First-principles data

Compound  Case  Method  Remark  Result
amorphous In2O3  In atom (bonded to 6 O at 2.08 to 2.46 Å), defect-free, quenched sample 2  LAK on r²SCAN geometries  such values missed their lab check, which had only other elements; a learned potential made the glass  ¹¹⁵In NMR quadrupolar coupling parameter C_Q 171 MHz
underdense amorphous InGaZnO4 of density 5.24 g/cm³  In atom (bonded to 4 O; 3.03 Å from the defect) at an O vacancy holding two H (charge +2; as one H on metal and a hydroxyl; the missing O was bonded to 1 In, 1 Ga and 1 Zn; nearest metals Ga at 1.6 Å, Zn at 2.0 Å, Zn at 3.0 Å, In at 3.0 Å and In at 3.6 Å)  HSE06 on r²SCAN geometries  such values missed their lab check, which had only other elements; a learned potential made the glass  ¹¹⁵In NMR quadrupolar coupling parameter C_Q 494 MHz
amorphous 2:1:1 indium-gallium-zinc oxide  In atom (with a share of the trapped electrons; neighbours O at 2.12, 2.19, 2.26 and 2.32 Å; nearest metal Ga at 2.67 Å; 1.79 Å from the defect) at an O vacancy (charge 0; the missing O was bonded to 3 In and 1 Ga; nearest metals In at 1.8 Å, Ga at 1.9 Å, In at 2.6 Å, In at 3.4 Å and In at 3.6 Å)  r2SCAN  such values missed their lab check, which had only other elements; a learned potential made the glass  ¹¹⁵In NMR quadrupolar coupling parameter C_Q 313 MHz; electric-field-gradient (EFG) asymmetry η 0.68
amorphous 10:1:1 indium-gallium-zinc oxide  In atom (bonded to 6 O; 3.60 Å from the defect) at an O vacancy holding one H (charge -1; as H on metal; the missing O was bonded to 2 In and 1 Ga; nearest metals Ga at 2.0 Å, In at 2.7 Å, In at 3.0 Å, In at 3.1 Å and In at 3.4 Å)  r2SCAN  such values missed their lab check, which had only other elements; a learned potential made the glass; it may ionize in a larger cell; metals trap two of the electrons, and in HSE06 such forms are almost never as stable as charge +1; includes a lasting rearrangement of the glass  ¹¹⁵In NMR quadrupolar coupling parameter C_Q -206 MHz; electric-field-gradient (EFG) asymmetry η 0.53